An O atom (bonded to 1 In, 1 Ga and 2 Zn; 2.87 Å from the defect) at an O vacancy holding one H (charge -1; as H on metal; the missing O was bonded to 1 In, 1 Ga and 2 Zn; nearest metals Ga at 1.9 Å, Zn at 2.1 Å, In at 2.3 Å, Ga at 2.4 Å and Zn at 2.5 Å) in amorphous InGaZnO4 quenched at 270 K/ps was studied in HSE06 on r²SCAN geometries (remark: such values missed their lab check; a learned potential made the glass; metals trap two of the electrons, and in HSE06 such forms are almost never as stable as charge +1), where its electric quadrupole coupling constant C_Q of the O-17 nucleus equals -3.63 MHz.